Computed values

Calculations on substitutional Ga on the W site in tetragonal WBaO4 (substitution level 1/8) with r²SCAN+rVV10 yield a substitutional energy of 9.3 eV. Calculations on a slab cut parallel to the (001) plane of HfGe (≈10 Å thick, Ge → Ni substitution at the outermost Ge sites) with HSE yield a computed band gap of 0.0 eV. With r²SCAN, we obtain for a (311) slab of gray tin (Sn) (slab thickness 9.9 Å, H-passivated) a film thickness t between the outermost non-hydrogen atom centers of 9.461 Å and a smallest separation between two non-hydrogen atoms of 2.815 Å. Calculations on Bi2Sr3O (Cmcm) with GGA-PBEsol yield a lowest zone-center optical phonon frequency (negative if imaginary) of 33.84 cm-1. Calculations on Pd3TiPt4Si2Ge2 (I4mm) with PET-OMat-S (machine-learned potential) yield a formation enthalpy of -0.5 eV atom⁻¹. Calculations on a neutral Ir vacancy in IrPtBaGe2 (I-4m2) (supercell size: 25 atoms, reference: pure elements) with r²SCAN (remark: doubtful: it includes the strain energy of another functional's geometry) yield a defect formation enthalpy ΔHf of 0.9 eV. Calculations on a neutral Cl vacancy (site 2 of 2) in Cs2TaOCl5 (I4mm) (36-atom cell) with WC (remark: doubtful: the moment doesn't fit the electron count, so bands are partly filled on this k-mesh) yield a total spin magnetic moment of the cell of 0.700 μB and a highest spin magnetic moment among all atomic sites of 0.418 μB. With GGA-PBEsol, we obtain for BeCsCl3 (C2/m) an average electron effective mass of 0.40 m₀. With LDA, we obtain for a neutral S vacancy (site 6 of 8) in HfZr2TiS8 (Cm) (24-atom cell) (remark: doubtful: the moment doesn't fit the electron count, so bands are partly filled on this k-mesh) a total spin magnetic moment of the cell of 1.436 μB and a highest spin magnetic moment among all atomic sites of 0.384 μB. With optPBE-vdW, we obtain for a neutral Co interstitial in GaCo4Y4 (C2/m) (27-atom simulation cell) a density of states within about 0.4 eV of the Fermi energy of 1.039 states/eV per atom. Calculations on anti-CdI2-type Ta2C with OFR2 yield a density of states within about 0.4 eV of the Fermi energy of 0.271 states/eV per atom. With LDA, we obtain for CsCl2 (I4/mmm) a computed band gap of 2.9 eV. With r²SCAN, we obtain for the (110) YbB6 surface (Pm-3m) (8.7 Å thick layer) an average nearest-neighbor distance of 1.834 Å, a separation of the film's two opposite outermost atomic planes of 7.540 Å and a minimum distance between any two atoms of 1.623 Å. With r²SCAN, we obtain for LaHS2 (P21/m) a lattice constant a of 5.564 Å, a cell parameter along the b axis of 4.483 Å and a unit cell dimension c of 7.567 Å. Calculations on HgCd4S2Te2Se (Cm) with HSE (remark: doubtful: it includes the strain energy of another functional's geometry) yield a mixing enthalpy with respect to Cm Cd4HgS2Se3 and Cm Cd4HgS2Te3 of -0.079 meV/atom. Calculations on neutral antisite Mn on the Ir sublattice in Pt2IrMn (P4/mmm) (supercell size: 32 atoms, reference: pure elements) with OFR2 (remark: doubtful: it includes the strain energy of another functional's geometry) yield a defect formation enthalpy ΔHf of -0.4 eV. Calculations on In4Ag4Se3S5 (P1) with HSE yield a mass density of 5.133 g cm⁻³, an average nearest-neighbor distance of 2.520 Å, a lattice constant a of 6.869 Å, a cell parameter along the b axis of 7.171 Å, a unit cell dimension c of 8.459 Å and an average bond length from S to its 4 closest atoms of 2.530 Å. With r²SCAN, we obtain for Pd4Ni (R-3m) a lattice constant a of 2.738 Å and a unit cell dimension c of 32.99 Å. With PET-OMat-S (machine-learned potential), we obtain for the (100) ordered In0.2Al0.8Sb surface (I-4) (4.9 Å thick layer) a specific surface energy of 0.8 J/m². With r²SCAN, we obtain for Co2Y2Mg3 (P2/m) a density of states within about 0.4 eV of the Fermi energy of 0.766 states/eV per atom. Calculations on the (010) CuLaO3 surface (Ama2) (12.7 Å thick layer) with HSE yield a computed smallest valence-to-conduction band gap at the same k-point of 2.432 eV. Calculations on the (010) surface of Mn2ZrWO8 (Cmmm) (7.0 Å film) with GGA-PBEsol (remark: not the ground state) yield a highest spin magnetic moment among all atomic sites of 3.298 μB. Calculations on substitutional Zr on the Ti site in Zn6AgTi (P4/mmm) (substitution level 1/4) with LDA yield a density of states within about 0.4 eV of the Fermi energy of 0.357 states/eV per atom. With r²SCAN, we obtain for the (11-20) surface of TaNiGa (P-6m2) (6.2 Å film) an average nearest-neighbor distance of 2.479 Å, a separation of the film's two opposite outermost atomic planes of 4.571 Å and a minimum distance between any two atoms of 2.313 Å.